hybrid DFT (HSE06) predicts that Y_Si in Si (charge 0, spin 1/2, about C1 symmetry, nucleus: Si with 3 Si at 2.30 to 2.34 Å and 1 Y at 2.70 Å, 5.12 Å from the atom with the most spin) (remark: sensitive to the k-mesh) has a Voronoi spin population of the atom of 0.075 electrons, a l = 0 projected spin population in the atom's PAW sphere of 0.003 electrons and a net p-electron spin within the atom's projector augmented-wave sphere of 0.030 electrons.

DD-PBE0 on HSE06 geometries gives interstitial Ni in monoclinic HfO2 in P21/c (charge -1, spin 1/2, about C1 symmetry, nucleus: Ni with 3 O at 1.94 to 2.14 Å and 5 Hf at 2.56 to 2.71 Å, part of the defect and with the most spin) (remark: this charge is never the stable one) a Voronoi spin population of the atom of 0.630 electrons.

hybrid DFT (HSE06) predicts that Mg on Si's site next to O on N's site in β-Si3N4 in P63/m (charge 0, spin 1/2, on the N site with 3 Si at a mean 1.74 Å, about C1 symmetry, nucleus: Si with 4 N at 1.72 to 1.74 Å, 1.74 Å from the atom with the most spin, the higher in isotropic coupling's size of 2 such) has a Voronoi spin population of the atom of 0.002 electrons, a l = 0 projected spin population in the atom's PAW sphere of -0.003 electrons, a net p-electron spin within the atom's projector augmented-wave sphere of -0.007 electrons and a d-orbital spin population in the atom's PAW sphere of 0.007 electrons.

PBEsol on HSE06 geometries predicts that the Cl_C–H_i center in 4H-SiC in P63mc, #186 (4H polytype, charge +1, spin 1/2, on the quasi-cubic site of C, about C1 symmetry, nucleus: Si with 4 C at 1.88 to 1.89 Å, 4.88 Å from the atom with the most spin) has a Voronoi spin population of the atom of 0.009 electrons.

r²SCAN on HSE06 geometries gives the V_O–V_O center in quartz (SiO2) in P3221, #154 (charge +1, spin 1/2, about C1 symmetry, nucleus: Si with 4 O at 1.61 to 1.62 Å, 3.07 Å from the atom with the most spin) (remark: this charge is never the stable one) a Voronoi spin population of the atom of 0.007 electrons.